Computed values

Compound & Symmetry & Case & Method & Remark & Result \\
\hline
K2PbSn2Se4 & C2/m & (010) surface, 4.2 Å film & PBEsol & - & conduction band minimum below the vacuum level 3.57 eV \\
CaCu2Si (10-10) & R-3m & film 4.7 angstroms in thickness & LDA & - & work function Φ 3.28 eV \\
MgRhSb & F-43m & (110) surface, 13.1 Å film & HISS & - & work function Φ 4.22 eV \\
Sc4Hf3TaN8 & R-3m & - & r2SCAN & - & a 6.336 Å; c-axis lattice parameter 15.59 Å \\
Sb3Te2 & R-3m & - & r2SCAN & - & a 4.225 Å; c-axis lattice parameter 31.42 Å; crystallographic density Dx 6.364 g/cm^3; average nearest-neighbor distance ⟨dNN⟩ 2.994 Å; shortest interatomic distance 2.902 Å \\
Sc3AlO6 & C2/m & neutral Sc vacancy (6-fold site), 40-atom cell, from the pure elements & vdW-DF2 & doubtful: it includes the strain energy of another functional's geometry & E_form 11.59 eV \\
Ga2SeS & P2/m & - & r2SCAN+D4 & - & electron effective mass 0.23 mₑ \\
KTlCl2 & R-3m & neutral Cl self-interstitial, 28-site supercell & PBEsol & - & net magnetic moment of the simulation cell (spin only) 1 μB; largest local magnetic moment (spin contribution) 0.170 μB \\
Zr2Ni2Au & P4/mbm & W substituting for Zr, 1 in 12 & r2SCAN & - & a 6.967 Å; c-axis lattice parameter 3.305 Å; ⟨d⟩ from the doped site to its 6 NNs 2.504 Å; atomic volume change ΔΩ/Ω0 -1.244 % \\
coesite (SiO2) & C2/c & Ir substituting for Si (site 2 of 2), 1 in 8 & PBEsol & - & energy of substitution 9.98 eV \\
ScAl2Si (100) & I-4m2 & film 5.8 angstroms in thickness & PBEsol & - & density of states within about 0.2 eV of the Fermi energy 0.663 states/eV per atom \\
CaV2O6 & C2/m & Re-for-vanadium substitution, 25% Re substitution & HSE06 & - & calculated largest energy gap near the Fermi level 1.908 eV; net magnetic moment of the simulation cell (spin only) 2 μB; largest local magnetic moment (spin contribution) 0.510 μB \\
RbGdTe4 (100) & P4/nbm & film 10.1 angstroms in thickness & PBEsol+SOC & - & largest local magnetic moment (spin contribution) 6.731 μB; largest absolute orbital contribution to an atom's magnetic moment 0.108 μB \\
TiCoNiZn (110) & F-43m & film 10.2 angstroms in thickness & OFR2 & - & density of states within about 0.2 eV of the Fermi energy 0.695 states/eV per atom \\
Sc7Rh2Se2 & - & (010) slab, ca. 14 Å thick, in the ordered crystal's own setting, outermost Rh sites occupied by Co & HSE06 & - & net magnetization 0.08 Bohr magnetons per atom \\
NaSrGaF6 & P312 & neutral F vacancy, 27-site supercell & r2SCAN & - & calculated largest energy gap near the Fermi level 4.233 eV; calculated HOMO-LUMO energy gap ΔEHL 1.137 eV \\